Computed values

* ZrTiO4 [C2/m], -1% biaxial strain in the (001) plane: rigid-ion Morse (force field) elastic strain energy 3.000 meV/atom, mean in-plane stress (negative in compression) -3.803 GPa
* cubic MnAuNiIn [F-43m, cubic], sheared by +3.38% between the [110] and [001] axes: vdW-DF DOS near E_F (about ±0.2 eV) 0.568 states/eV per atom, mean magnitude of the group velocity on the Fermi surface 5.712 10⁵ m/s, near-E_F spin polarization -31.29 %, largest single-site spin moment (m_max) 3.692 μ_B
* YTe3, two-dimensional crystal: GGA-PBE a 4.341 Å, mean NN distance 3.138 Å, distance between the outermost atomic planes 9.162 Å
* trigonal Mg2ZnO3 [P-3m1, trigonal], under biaxial strain of +3% in the (0001) plane: GGA-PBEsol (remark: doubtful) orientationally averaged effective hole mass (harmonic average) 1.614 m0
* orthorhombic TaWMo2S8 [Pmm2, orthorhombic], +1.6% uniaxial deformation along [001], cell otherwise fixed: PBE+D3(BJ) mean NN distance 2.415 Å, shortest S nearest-neighbour distance 2.410 Å, longest S–X distance (X = first-shell neighbor) 2.454 Å
* orthorhombic Nb2Ti6Si7Ge [Pmmm, orthorhombic]: r²SCAN enthalpy of formation -0.46 eV/atom
* tetragonal HgGa2S4 [P-42m, tetragonal]: PET-OMAD-S+D3(BJ) (machine-learned potential) enthalpy of formation -0.65 eV/atom
* trigonal Ga3N2Sb [P3m1, trigonal], (0001) plane strained biaxially by +2.25%, remaining dimensions unchanged: r²SCAN+rVV10 mean NN distance 2.090 Å, shortest N nearest-neighbour distance 1.949 Å, longest N–X distance (X = first-shell neighbor) 1.992 Å
* cubic SrZrO3: GGA-PBEsol (remark: without LO-TO splitting) highest-frequency Γ mode without LO–TO splitting 570 cm-1
* monoclinic ZrTaSi2 [P2_1/m, monoclinic]: PET-MAD-S 1.6 (machine-learned potential) V/N 16.2 Å³/atom
* In3Al2GaP3As3 [Cm], -1% uniaxial strain along [001]: HSE06@PBE calculated minimum vertical band gap 1.796 eV
* cubic ScAuSn [F-43m, cubic], constrained to the LuAuSn lattice: PET-OMAD-S (machine-learned potential) longitudinal sound velocity v_l (polycrystalline) 3.695 km s⁻¹, polycrystalline shear wave velocity 2.059 km s⁻¹, Debye temperature Θ_D from the average sound velocity 237.8 K
* SnGeSi2O8 [Cmm2], +3.6% uniaxial strain along [100], other dimensions held: GGA-PBEsol mean NN distance 1.825 Å, shortest Si nearest-neighbour distance 1.790 Å, longest Si–X distance (X = first-shell neighbor) 1.907 Å
* rhombohedral CdSnO3 [R32, rhombohedral], under biaxial strain of -0.8% in the (11-20) plane: GGA-PBEsol V/N 12.9 Å³/atom
* monoclinic HgCd7S6Se2 [Cm, monoclinic]: GGA-PBE avg. NN distance at the Cd site (4 neighbors) 2.597 Å
* zinc-blende AlP [F-43m, cubic]: AM05 calculated minimum vertical band gap 3.375 eV [measured: smallest direct gap 3.62 eV]
* tetragonal Ti2HfCN2 [I4mm, tetragonal]: PET-MAD-S 1.6 (machine-learned potential) G_H 165.4 GPa, Hill-averaged Young's modulus 404.8 GPa, C11 465.5 GPa, C12 196.8 GPa, C13 96.33 GPa, C33 490.9 GPa
* monoclinic Cd4SSe2Te [Cm, monoclinic]: GGA-PBE orientationally averaged effective hole mass (harmonic average) 0.157 m0
* trigonal ordered AlAs0.5P0.5 [P3m1, trigonal]: SevenNet-0 (machine-learned potential) V/N 22.2 Å³/atom
* monoclinic HfZrBr4Cl4 [P2, monoclinic], [100] axis strained uniaxially by -1.5%: PBE+D3(BJ) V/N 29.8 Å³/atom
* monoclinic Ga2AlSb3 [C2/m, monoclinic], under biaxial strain of -1% in the (001) plane: r²SCAN+D4 calculated bandgap 0.00 eV
* marcasite FeS2, +1.6% uniaxial deformation along [001], cell otherwise fixed: GGA-PBE wavenumber of the lowest-lying optical phonon at the Brillouin zone centre (negative if imaginary) 213.0 cm-1
* orthorhombic CdSn4SSe4 [Imm2, orthorhombic], constrained to the CdZn4SSe4 lattice: GGA-PBE DOS near E_F (about ±0.2 eV) 0.248 states/eV per atom
* tetragonal WS3 [P-42_1m, tetragonal], at 2 GPa: LDA V/N 25.2 Å³/atom